Q: What does RPBE//rev-vdW-DF2 give for SiBr4 adsorbed on Si-terminated TiSi(210) (axes b < c < a) (remark: the same calculation in rev-vdW-DF2 missed its lab check)?
A: The adsorption energy (negative if bound) is 0.19 eV and the formation energy (against HBr(g), SiH4(g) and H2(g)) is -2.45 eV.

Task: estimate the GGA-PBEsol result for vacancy-mediated Sc diffusion on the Al sublattice in 2H-aluminum nitride (path: the lowest for long-range travel within one plane, charge -3) (remark: a rival form or path lies close; not checked against measurements).
Answer: lowest principal value of the saddle's elastic dipole less the ground state's orientation average (positive if it expands the crystal) -13.8 eV, middle principal value of the saddle's elastic dipole less the ground state's orientation average (positive if it expands the crystal) 0.6 eV and highest principal value of the saddle's elastic dipole less the ground state's orientation average (positive if it expands the crystal) 8.6 eV

Q: What does r2SCAN+rVV10 give for the reaction Al-O + H2S → Al-SH + H-O of one molecule with one Al-O bond in a-Al2O3 (for one 1.77 Å Al–O bond chosen for its low-energy transition state, attacked Al coordinated by 4 O, leaving O by 3 Al, Al–O–Al angles 91° and 138° to that bond) (remark: barely checked against measurements; a learned potential made the glass; other bonds change too; probably about 0.2 eV too low, to judge by coupled cluster on molecules; the search is unsure in glasses with a metal; the attacked bond doesn't fully break)?
A: The transition-state energy (relative to the free gas and the empty glass) is 0.83 eV and the activation barrier (from the molecule's lowest state beside the bond) is 0.36 eV.

Task: estimate the r²SCAN result for a complex of a S dopant on an O site and a Sr dopant on a Hf site in monoclinic hafnium dioxide (charge +4, at a 3-fold site of O, C1 symmetry, local vibrational mode: the 2nd highest of 3, mainly a stretch of O-S) (remark: its lab check passed, but had no case like this).
Answer: harmonic wavenumber 901 cm-1, harmonic wavenumber (³⁴S in place of ³²S at the defect's S) 892 cm-1 and harmonic wavenumber (¹⁸O in place of ¹⁶O at an O 1.55 Å from the defect's S) 873 cm-1

Task: estimate the LAK on r2SCAN geometries result for an O atom (bonded to 3 In; to 4 In without the defect; 2.65 Å from the defect) at an O vacancy (charge +2; the missing O was bonded to 3 In; nearest metals In at 2.4 Å, In at 2.6 Å, In at 2.9 Å, In at 2.9 Å and Zn at 3.2 Å) in amorphous phase of In-Ga-Zn-O with 10:1:1 cation stoichiometry (remark: such values missed their lab check; a learned potential made the glass).
Answer: quadrupole coupling C_Q of ¹⁷O 4.77 MHz

Q: What does HSE06 give for wurtzite Al0.75Sc0.25N with Be on 12.5% of the cation sites and compensating vacancies on 4.17% of the N sites (stress-free, Al30Sc12Be6N46 SQS supercell, one configuration) (remark: the same calculation in r2SCAN+rVV10 missed its lab check)?
A: The optical permittivity perpendicular to c is 4.60 and the optical permittivity along c is 4.79.

Q: What does r2SCAN+rVV10 give for a shorted capacitor of polar (Pca21) HfO2 (001) between Si-ended WSi2(001) electrodes (8 cation planes thick, tetragonal WSi2 strained to fit the film, abrupt single-domain model, polarization counted from cubic fluorite) (remark: not checked against measurements)?
A: The out-of-plane zero-field polarization of the structure in the film's middle (counted from cubic fluorite) is 62.3 μC/cm², the electric displacement field in the film's middle is 64.0 μC/cm², the out-of-plane strain in the film's middle (relative to the bulk at the same in-plane lattice) is -0.4 % and the mean out-of-plane polar cation-anion offset in the bulk is 0.29 Å.

Q: What does ωB97M-V/C-PCM//B3LYP-D4 give for HF-assisted hydrolysis of the Si–O bond in the SiO2 cluster model Si(OSiH3)2F-OSiH3 in aqueous solution (3 additional explicit water molecules, 1 M etchant, associative mechanism) (remark: this method missed its lab check)?
A: The Gibbs energy barrier at 25 °C (largest rise from the reactants or any minimum reached first) is 81.7 kJ/mol and the log10 of the Eyring rate per bond in s⁻¹ (25 °C, 1 mol/L of etchant) is -1.5.

Q: What does r2SCAN+rVV10 give for bis(cyclopentadienyl)ruthenium adsorbed on a full inhibitor layer of acetic acid (bound by AcOH + OH* → C2H3O2* + H2O; 3.4 per nm²), less one molecule per cell, on amorphous SiO2 with 4.1 OH per nm² (1.45 nm² cell) (remark: one patch of a glass that a learned potential made; the slab has a lower form)?
A: The shortest distance from the molecule's H to the surface's Si is 3.01 Å, the height of the precursor's Ru above the undisturbed layer's top heavy atom is 0.1 Å and the net Bader charge of the adsorbed molecule is 0.01 e.

Task: estimate the r²SCAN result for N at O's lattice site in an m-HfO2(010) stack between W(110) electrodes (at interface 1, 1.5 Å away from the last atomic plane of the electrode, bonded to 1×Hf and 2×W, 9.4×10¹³ cm⁻²) (remark: one site in one model; the defect moves or rebonds away from this site; includes a wider rearrangement of the stack; not checked against measurements).
Answer: formation energy at the electrode's Fermi level (against N2 molecules and O2 molecules) 2.01 eV

Q: What does HISS give for an O-O dimer formed by self-trapped holes (peroxide, defect charge +2) in a-InGaZnO4 prepared at a cooling rate of 3 K/ps (within a few angstroms of a valence-band-edge oxygen atom, originally with one gallium neighbor at 1.82 Å and zinc neighbors at 1.98, 2.02 and 2.11 Å) (remark: a learned potential made the glass; not checked against measurements, and a related check on crystals missed; a single hole may be bound too weakly; one site in one model)?
A: The effective correlation energy U is -0.90 eV.

Q: What does r²SCAN give for silicon nitride in No. 176 (β-Si3N4 structure, under hydrostatic tensile stress)?
A: The volume change (at 0.8% mean linear strain) is 2.4 %, the volume change (at 2% mean linear strain) is 6.1 %, the volume change (at 4% mean linear strain) is 12.5 %, the volume change (at 6% mean linear strain) is 19.1 %, the volume change (at 8% mean linear strain) is 26.0 % and the volume change (at 10% mean linear strain) is 33.1 %.